Within r2SCAN, GaSb4F13 [I-4] is found to have a nearest neighbours (Sb–F) of 1.95 Å and a nearest neighbours (Ga–F) of 2.63 Å.
Cs4PaO5 [P-1] was studied in r2SCAN, where its nearest neighbours (Pa–O) equals 2.07 Å and its nearest neighbours (Cs–O) equals 2.87 Å.
Within r2SCAN, ZrV8W3 [P3m1] is found to have a nearest neighbours (V–V) of 2.44 Å, a nearest neighbours (V–W) of 2.81 Å and a nearest neighbours (Zr–V) of 2.93 Å.
Within r2SCAN, DyAuPb [F-43m] is found to have a nearest neighbours (Au–Pb) of 2.93 Å and a nearest neighbours (Dy–Au) of 2.93 Å.
Ba3Pd2Zn4 [C2/m] was studied in r2SCAN, where its nearest neighbours (Pd–Zn) equals 2.60 Å and its nearest neighbours (Ba–Zn) equals 3.31 Å.
Within r2SCAN+U, Ce5Nb2O12 [C2/m] is found to have a nearest neighbours (Nb–O) of 1.96 Å and a nearest neighbours (Ce–O) of 2.41 Å.
Within r2SCAN+rVV10, CsGaSe3 [P21/c] is found to have a nearest neighbours (Ga–Se) of 2.38 Å, a nearest neighbours (Se–Se) of 2.38 Å and a nearest neighbours (Cs–Se) of 3.65 Å.
(NH4)2CrO4 [C2/m] was studied in r2SCAN+rVV10, where its nearest neighbours (N–H) equals 1.03 Å and its nearest neighbours (Cr–O) equals 1.64 Å.
LaSc2NiIr2Sn3 [Amm2] was studied in r2SCAN, where its nearest neighbours (Ni–Sn) equals 2.58 Å, its nearest neighbours (Ir–Sn) equals 2.69 Å, its nearest neighbours (Sc–Ir) equals 2.88 Å and its nearest neighbours (La–Ir) equals 2.98 Å.
Within r2SCAN, TaNi2Pd [I4/mmm] is found to have a nearest neighbours (Ni–Pd) of 2.64 Å and a nearest neighbours (Ta–Ni) of 2.64 Å.
Y2PdPt [P21/m] was studied in r2SCAN, where its nearest neighbours (Pd–Pt) equals 2.89 Å, its nearest neighbours (Y–Pd) equals 2.90 Å and its nearest neighbours (Y–Pt) equals 2.91 Å.
V2Mo [I4/mmm] was studied in r2SCAN, where its nearest neighbours (V–Mo) equals 2.62 Å.
Within r2SCAN, YAg3 [Pm-3n] is found to have a nearest neighbours (Ag–Ag) of 2.72 Å and a nearest neighbours (Y–Ag) of 3.04 Å.
Within r2SCAN, Ti2Ru5AlB2 [P4/mbm] is found to have a nearest neighbours (Ru–B) of 2.15 Å, a nearest neighbours (Ru–Al) of 2.54 Å and a nearest neighbours (Ti–B) of 2.58 Å.
Within r2SCAN+rVV10, C15H17FN2O5 [P21] is found to have a nearest neighbours (C–H) of 1.08 Å, a nearest neighbours (O–N) of 1.22 Å, a nearest neighbours (C–F) of 1.35 Å, a nearest neighbours (C–C) of 1.38 Å and a nearest neighbours (C–O) of 1.42 Å.
K2Hg2CdSe4 [C2/m] was studied in r2SCAN+rVV10, where its nearest neighbours (Hg–Se) equals 2.61 Å, its nearest neighbours (Cd–Se) equals 2.79 Å and its nearest neighbours (K–Se) equals 3.35 Å.